Calculated properties

tetragonal Ta₃NbRu₄ (space group I4/mmm), -1.6% uniaxial strain along [110]
functional: vdW-DF3-opt2
density of states within about 0.2 eV of the Fermi level: 0.821 states/eV per atom

MgCr3VSe8 (space group R3m)
functional: r²SCAN
remark: doubtful: the gap is so narrow that the bands may be inverted
hole mass (harmonic mean over directions): 0.763 m_e

monoclinic MgCuAgI₄ (space group C2)
functional: r²SCAN
volume: 35 Å³ per atom

orthorhombic SnGe₃C (space group Imm2)
functional: GGA-PBEsol
formation energy: 0.3 eV per atom

Be2SnGePAs3 (space group P1)
functional: N12
remark: doubtful
mean electron effective mass: 0.22 electron masses

orthorhombic Co₃Ni₃Cu₂ (space group Pmn2₁), +2.25% shear strain between [010] and [100]
functional: GGA-PBEsol
net magnetic moment: 0.8 μB per atom

orthorhombic NaP₃O₄Br₂ (space group Amm2)
functional: GGA-PBEsol
mean electron effective mass: 0.34 electron masses

CsNa2AsO4 (space group I-42m)
functional: GGA-PBEsol
lowest optical phonon at the zone centre (negative if imaginary): 88.23 cm⁻¹
mean electronic relative permittivity: 2.809
long-wavelength refractive index (mean over directions): 1.676
birefringence (extraordinary less ordinary index): 0.009